Computed values

Task: estimate the r²SCAN+rVV10 result for a free-standing (100) film of 8 cation layers cut from polar orthorhombic (Pca21) HfO2 (polar axis c, in-plane lattice relaxed, with areas as cut, bare) (remark: not checked against measurements).
Answer: average bond length d_avg in cation layer 1 from the surface (mean of both sides of the slab) 2.045 Å, average bond length d_avg in cation layer 2 from the surface (mean of both sides of the slab) 2.109 Å, average bond length d_avg in cation layer 3 from the surface (mean of both sides of the slab) 2.120 Å and average bond length d_avg in cation layer 4 from the surface (mean of both sides of the slab) 2.125 Å

Task: estimate the r²SCAN+rVV10 result for a free-standing (110) slab of monoclinic (P21/c) ZrO2 with 8 cation layers (added O coverage of 1 per 39 Å² on each face, bound as peroxide) (remark: not checked against measurements).
Answer: average bond length d_avg in cation layer 1 from the surface (mean of both sides of the slab) 2.101 Å, average bond length d_avg in cation layer 2 from the surface (mean of both sides of the slab) 2.157 Å, average bond length d_avg in cation layer 3 from the surface (mean of both sides of the slab) 2.135 Å and average bond length d_avg in cation layer 4 from the surface (mean of both sides of the slab) 2.138 Å

Q: What does r²SCAN+rVV10 give for an isolated slab with 5 metal-atom layers built from bulk antipolar Pbca Hf0.5Zr0.5O2 in the (100) orientation (indices defined for lattice constants 10.0, 5.2, 5.1 Å, hafnium and zirconium occupying alternate planes, nothing adsorbed) (remark: not checked against measurements)?
A: The avg. bond length (cation layer no. 1 from the higher-vacuum-level surface) is 2.054 Å, the avg. bond length (cation layer no. 2 from the higher-vacuum-level surface) is 2.152 Å, the avg. bond length (cation layer no. 3 from the higher-vacuum-level surface) is 2.142 Å, the avg. bond length (cation layer no. 4 from the higher-vacuum-level surface) is 2.138 Å and the avg. bond length (cation layer no. 5 from the higher-vacuum-level surface) is 2.080 Å.

Q: What does r²SCAN+rVV10 give for a free-standing (101) film of 6 cation layers cut from rutile (P42/mnm) TiO2 (2×1 cell, with 7 H2O taken up on each face per 50 Å² cell) (remark: not checked against measurements; some molecules are loosely bound and turn easily; sensitive to the arrangement of H)?
A: The avg. bond length (cation layer no. 1 from the higher-vacuum-level surface) is 1.938 Å, the avg. bond length (cation layer no. 2 from the higher-vacuum-level surface) is 1.951 Å, the avg. bond length (cation layer no. 3 from the higher-vacuum-level surface) is 1.953 Å, the avg. bond length (cation layer no. 4 from the higher-vacuum-level surface) is 1.953 Å, the avg. bond length (cation layer no. 5 from the higher-vacuum-level surface) is 1.952 Å and the avg. bond length (cation layer no. 6 from the higher-vacuum-level surface) is 1.940 Å.

Q: What does r²SCAN+rVV10 give for an unsupported (110) nanosheet of 12 cation layers taken from cubic rock-salt GaN (Fm-3m) (before adsorption) (remark: not checked against measurements; it may have no barrier to the lower form; only metastable)?
A: The average bond length d_avg in cation layer 1 from the surface (mean of both sides of the slab) is 1.845 Å, the average bond length d_avg in cation layer 2 from the surface (mean of both sides of the slab) is 1.931 Å, the average bond length d_avg in cation layer 3 from the surface (mean of both sides of the slab) is 2.008 Å, the average bond length d_avg in cation layer 4 from the surface (mean of both sides of the slab) is 2.069 Å, the average bond length d_avg in cation layer 5 from the surface (mean of both sides of the slab) is 2.107 Å and the average bond length d_avg in cation layer 6 from the surface (mean of both sides of the slab) is 2.105 Å.

Task: estimate the r²SCAN+rVV10 result for a free-standing fluorite (Fm-3m) CeO2(110) slab with 8 cation layers (42 Å² surface cell, 2 HF added to each of the top and bottom faces) (remark: not checked against measurements; sensitive to the arrangement of H).
Answer: avg. bond length (cation layer no. 1 from the higher-vacuum-level surface) 2.258 Å, avg. bond length (cation layer no. 2 from the higher-vacuum-level surface) 2.345 Å, avg. bond length (cation layer no. 3 from the higher-vacuum-level surface) 2.352 Å, avg. bond length (cation layer no. 4 from the higher-vacuum-level surface) 2.348 Å, avg. bond length (cation layer no. 5 from the higher-vacuum-level surface) 2.350 Å and avg. bond length (cation layer no. 6 from the higher-vacuum-level surface) 2.350 Å

Q: What does r²SCAN+rVV10 give for a free-standing (10-10) film of 6 cation layers cut from wurtzite (P63mc) AlN (at +2% biaxial strain, bare) (remark: not checked against measurements)?
A: The average bond length d_avg in cation layer 1 from the surface (mean of both sides of the slab) is 1.837 Å, the average bond length d_avg in cation layer 2 from the surface (mean of both sides of the slab) is 1.891 Å and the average bond length d_avg in cation layer 3 from the surface (mean of both sides of the slab) is 1.906 Å.

Task: estimate the r²SCAN+rVV10 result for an unsupported (110) nanosheet of 9 cation layers taken from cubic rock-salt MgO (Fm-3m) (before adsorption) (remark: not checked against measurements).
Answer: average bond length d_avg in cation layer 1 from the surface (mean of both sides of the slab) 2.038 Å, average bond length d_avg in cation layer 2 from the surface (mean of both sides of the slab) 2.077 Å, average bond length d_avg in cation layer 3 from the surface (mean of both sides of the slab) 2.096 Å, average bond length d_avg in cation layer 4 from the surface (mean of both sides of the slab) 2.092 Å and average bond length d_avg in cation layer 5 from the surface (mean of both sides of the slab) 2.094 Å